First-principles data

Crystal, Space group, System, Method, Remark, Result
Ba2TlNbO6, "R-3, rhombohedral", "neutral V_Nb, 40-atom cell, from the pure elements", HSE, doubtful: it includes the strain energy of another functional's geometry, E_form 19.7 eV
SrCd6ZnAg3, "Amm2, orthorhombic", -, GGA-PBEsol, -, bulk modulus K 65 GPa
Nb3V3CoRh, R3, -, HSE, -, cell volume per atom 15 Å³/atom
PuRh3, "R-3m, rhombohedral", -, MS-PBEl, "doubtful: a missing or small moment may come from starting with too little spin, or none", density of states within about 0.4 eV of the Fermi energy 3.478 states/eV per atom
Hf2AlB6, -, "(10-10) film, about 9 Å thick ({11-20} on the underlying hexagonal axes), with Ti for the outermost Hf", HSEsol+SOC, -, work function φ 4.7 eV
Ga2NP, -, "(110) film, about 9 Å thick (on the ordered crystal's own axes)", LDA, -, theoretical minimum direct band gap 1.528 eV
Na2Ge3P3, "P-1, triclinic", "Sn_P (site 3 of 3), 1 in 18", HSE, -, theoretical maximum bandgap in the neighbourhood of the Fermi energy 1.291 eV; theoretical occupied-unoccupied gap 0.000 eV
chalcopyrite ZnSnP2, -, "Mg_Sn, 1 in 10", LDA+U, -, highest spin moment of any atom 0.001 μB